Computed values

Crystal  measured  Functional  Shear modulus G [GPa]  E-modulus [GPa]
2H-tungsten ditelluride  WTe2 (Pmn21): Young's modulus 149.1 GPa (monolayer)  r²SCAN+D4  30  72